Calculated properties

tetragonal Cr2 O6 Sn1 (100) [P4₂/mnm] by r²SCAN -> surface energy 1.1 J/m2
rhombohedral Ir1 K7 La1 O24 Ta7 [R3m] by r2SCANh -> net moment 0.0 μB/atom
tetragonal Ge5 S9 Te1 (100) [P-4] by r²SCAN -> ionization energy 5.8 eV
BeGaPTe [R3m] by HSE06 -> calculated band gap 2.0 eV
ZnBeS2 [Pna21] by HSE06 -> calculated band gap 4.7 eV
orthorhombic Ba1 Hf1 Se3 [Pnma] by r²SCAN -> calculated band gap 0.8 eV
Pt3Au2 [Cmcm], interstitial B by r²SCAN -> binding energy of one added B atom 1.64 eV, volume that one added B atom takes up 5.6 Å³, change of the cell's net moment with one B atom added 0.00 μB
BaCaSiO4 [Pnma] by r²SCAN -> density 4.35 g/cm³, energy above competing phases 24 meV/atom, cohesive energy 6.16 eV/atom
Sc2GaAlTe6 [P21/m] by G₀W₀@r2SCAN (with r2SCAN's spin-orbit coupling added) -> calculated least direct gap by G0W0 with spin-orbit coupling 1.72 eV, calculated excess of the least direct gap over the band gap by G0W0 with spin-orbit coupling 0.00 eV
orthorhombic Cr1 Lu2 O6 [P2₁2₁2₁] by HSE06 -> calculated least direct gap 2.10 eV
tetragonal In2 N4 Sn1 Zn1 [I-4] by HSE06 -> calculated band gap 0.8 eV
tetragonal Cr1 O6 Te1 V1 [P4₂nm] by r2SCAN+U -> bulk modulus 221 GPa
orthorhombic Cd1 Cs2 Hf1 S4 [Fddd] by r2SCAN+rVV10 -> bulk modulus 18 GPa
Zr28Ti8CoIn8Pb8C20Bi3 [Cm], (001) surface, slab: large by learned potential, on a structure that it relaxed and DFT didn't -> adsorption energy of H by a learned potential, on a structure that it relaxed and DFT didn't -0.47 eV, adsorption energy of OH by a learned potential, on a structure that it relaxed and DFT didn't -1.41 eV, adsorption energy of H less that of OH by a learned potential, on a structure that it relaxed and DFT didn't 0.94 eV
rhombohedral Al3 Co1 Zr2 [R-3m] by r²SCAN -> net moment 0.0 μB/atom
orthorhombic Ca1 O4 Rb2 Si1 [Pca2₁] by HSE06 -> calculated least direct gap 5.21 eV
orthorhombic Ni1 Sn1 Y1 [Pnma] by r²SCAN -> energy of formation -0.7 eV/atom
cubic Ba4 Bi4 Ti1 (100) [P-43n] by r2SCAN+rVV10 (remark: may be polar) -> surface energy 0.6 J/m2
Cu8Ge3 [C2/m] by r²SCAN -> net moment 0.0 μB/atom
triclinic Cd2 F7 Pm1 (10-10) [P-1] by r2SCAN+rVV10 -> surface energy 0.9 J/m2
W2Ge3Si [P4mm] by r²SCAN -> net moment 0.0 μB/atom
orthorhombic In3 Pd4 Ti1 (001) [Pmmn] by r²SCAN -> surface energy 0.8 J/m2
monoclinic Cs1 Hf6 N1 O11 [C2/c] by r²SCAN -> shear modulus 23 GPa, Young's modulus 58 GPa
ScHfW3C5 [Pmn21] by r²SCAN -> shear modulus 205 GPa, Young's modulus 506 GPa
trigonal Mg1 O6 Pd1 U1 [P312] by r²SCAN -> energy of formation -2.2 eV/atom
monoclinic Ba2 N4 O5 Sr1 W2 Zr1 [Cc] by HSE06 -> calculated band gap 1.9 eV
rhombohedral Ir2 Li1 Te4 [R-3m] by r2SCAN+rVV10 -> density 9.19 g/cm³, energy above competing phases 103 meV/atom, cohesive energy 4.24 eV/atom, states at Fermi level 0.49 per eV per atom
Hf5As4 [P63/mcm], (10-11) surface by r²SCAN -> surface energy 1.2 J/m2
tetragonal Ba1 O6 Sr1 Te1 Zn1 [P4/nmm] by r2SCAN+rVV10 -> volume 13 Å³/atom
orthorhombic Ga1 N1 O2 Zn2 [Cmc2₁] by r²SCAN -> density 5.85 g/cm³, energy above competing phases 6 meV/atom, cohesive energy 4.02 eV/atom
orthorhombic Cd4 S3 Se1 [Pmn2₁] by HSE06 -> calculated band gap 2.0 eV
triclinic Lu2 Se3 [P-1] by r²SCAN -> energy of formation -2.1 eV/atom